DFT results

KLi2BN2 [I4/mmm] (+1.5% biaxial strain in the (110) plane, other dimensions held) was studied in WC, where its calculated energy gap equals 3.31 eV.